DFT results

monoclinic ZrO2 (space group P21/c), C on O's site next to C on O's site, charge +4, at a 3-fold site of O, C1 symmetry, local vibrational mode: the 3rd highest of 3 by r2SCAN meta-GGA (remark: its lab check passed, but had no case like this) -> isotope shift of the harmonic wavenumber (¹³C in place of ¹²C at both of the defect's C) -15.4 cm-1
amorphous phase of In-Ga-Zn-O with 2:1:3 cation stoichiometry, O atom (bonded to 1 In, 1 Ga and 1 Zn; 3.36 Å from the defect) at an O vacancy holding two H (charge +2; as one H on metal and a hydroxyl; the missing O was bonded to 1 In and 2 Zn; nearest metals Zn at 1.9 Å, In at 2.2 Å, Zn at 2.4 Å, In at 3.1 Å and Zn at 3.6 Å) by HSE06 on r²SCAN geometries (remark: such values missed their lab check; a learned potential made the glass) -> quadrupole coupling C_Q of ¹⁷O 4.86 MHz
one V atom on free-standing monolayer 1T-HfS2 with two S vacancies, one in each face and as close as they can be by RPBE on r²SCAN+rVV10 geometries (remark: the same calculation in r2SCAN+rVV10 missed its lab check) -> binding energy (at its deepest site, against the free atom, positive if bound) 3.45 eV, energy relative to the free atom (at the transition state for passing through) -1.71 eV, energy relative to an adatom on the pristine sheet (at its deepest site) -0.22 eV, energy relative to an adatom on the pristine sheet (at the transition state for passing through) 1.52 eV
vacant O site in amorphous In–Ga oxide (In:Ga = 2:1), mean over sites by DD-PBE0 (remark: a learned potential made the glass; not checked against measurements; only 16 of 32 sites gave a value; in r2SCAN it would probably ionise first at most sites; a larger cell would probably lower r2SCAN's barrier at most sites) -> lowest single-hop barrier (charge 0, the vacancy moves) 2.06 eV